Calculated properties

crystal  system  method  remark  result
Mo Σ5 (001) twist GB (bcc) with Au  energetically preferred site, 0.99 nm² of boundary area per solute atom  r2SCAN meta-GGA  -  shortest Au-Mo distance from the solute 2.58 Å; Bader charge of the gold solute -1.17 e; atomic volume of the Au solute (Voronoi) 17.0 Å³
gaseous La(OEt)3  name: triethoxolanthanum  binary-encounter-Bethe (BEB) theory on Hartree-Fock orbitals with an ωB97M-V threshold  not checked against measurements  peak total electron-impact ionisation cross-section 26.5 Å²; peak position of the electron-impact ionization cross section 80 eV
cubic O₃Y₂  (Oᵢ + Hᵢ) complex, charge 0, spin 1/2, about C1 symmetry, nucleus: Y with 7 O at 2.25 to 2.38 Å, 2.26 Å from the atom with the most spin  r²SCAN on HSE06 geometries  this charge is never the stable one  N↑ − N↓ in the atom's Voronoi cell -0.007 electrons
a-In-Zn-O (cation ratio In:Zn = 1:3)  Zn atom (bonded to 3 O; 3.48 Å from the defect) at an O vacancy holding one H (charge +1; as H on metal; the missing O was bonded to 1 In and 3 Zn; nearest metals Zn at 2.0 Å, Zn at 2.1 Å, In at 2.4 Å, Zn at 2.8 Å and Zn at 3.4 Å)  r2SCAN meta-GGA  not checked against measurements; a learned potential made the glass; without the cell's charged background, about 0.2 eV higher per unit of positive charge; with the core hole its sign may differ  initial-state Zn 1s core-level shift (CLS) from the mean Zn binding energy in the defect-free film 0.99 eV; initial-state zinc 1s core-electron binding energy minus that of the same atom without the defect 0.05 eV